1. YNbPd₂Sn₂ (Pmn2₁): DFT (r2SCAN) bulk over shear modulus 2.17, longitudinal sound speed 4.82 km/s, transverse sound speed 2.58 km/s, mean sound speed 2.88 km/s, Debye temperature 307 K, minimum lattice thermal conductivity 0.71 W/(m K)
2. HfTa₄Nb₅ (P4/mmm): DFT (r2SCAN) (remark: metallic, and in good metals electrons carry most of the heat) bulk over shear modulus 3.82, longitudinal sound speed 4.35 km/s, transverse sound speed 1.92 km/s, mean sound speed 2.16 km/s, Debye temperature 244 K, minimum lattice thermal conductivity 0.65 W/(m K)
3. zinc fluorotitanate (Fm-3m): DFT (r2SCAN) bulk over shear modulus 2.57, longitudinal sound speed 6.70 km/s, transverse sound speed 3.39 km/s, mean sound speed 3.80 km/s, Debye temperature 463 K, minimum lattice thermal conductivity 1.3 W/(m K)
4. Ti2Co2Ni2GaAl (P-4m2): DFT (r2SCAN) (remark: metallic, and in good metals electrons carry most of the heat) bulk over shear modulus 1.70, longitudinal sound speed 6.67 km/s, transverse sound speed 3.83 km/s, mean sound speed 4.25 km/s, Debye temperature 545 K, minimum lattice thermal conductivity 1.5 W/(m K)